First-principles data

In experiments on ZnGeN2 (Pna21), the band gap is 3.4 eV (photoluminescence). With mBJ, we obtain for orthorhombic zinc germanium dinitride a calculated min. direct gap of 3.164 eV.

Calculations on KSbS2 (space group #166) with TPSS yield a formation energy per atom of -0.72 eV per atom.

Calculations on Al4Te2SeS (space group P3m1) with DFT (LDA) yield a volume per atom of 26.2 Å³ per atom.

Calculations on Al2NP (space group #160) (under uniaxial strain of +1% in the [11-20] direction) with PBE+D3 (remark: without LO-TO splitting) yield a highest phonon wavenumber at q = 0 (without LO–TO splitting) of 639 cm^-1.

With PET-OMat-S (machine-learned potential), we obtain for the gallium aluminum phosphide GaAl2P3 (space group #63) a formation energy per atom of -0.26 eV per atom.

With DFT (LDA), we obtain for the cobalt cadmium boride CoCdB2 (space group #38) (at a pressure of 2.5 GPa) a volume per atom of 10.4 Å³ per atom.

Calculations on Cd2SeTe (space group #160) ((0001) in-plane biaxial strain of +2%, no out-of-plane cell relaxation) with PET-MAD-S 1.6+D3(BJ) (machine-learned potential) yield an E_strain of 7.362 meV atom⁻¹ and a direction-averaged in-plane stress σ_ip (positive for tension) of 1.791 GPa.

With PBE+D3(BJ), we obtain for SeS2 (space group C2) (C2 order with 33% unlike pairs) a density ρ of 3.335 g/cc, an average nearest-neighbor distance of 2.138 Å, an a of 7.142 Å, a b-axis length of 4.296 Å, a c lattice constant of 9.291 Å and a lattice angle β of the conventional cell of 90.78 deg.